First-principles data

crystal; space group; method; remark; energy of mixing from LaSc4InN6 and LaSc4AlN6 in the C2/m structure [meV/atom]
La2Sc8AlInN12; C2/m; DFT (LDA); doubtful: it includes the strain energy of another functional's geometry; 2.307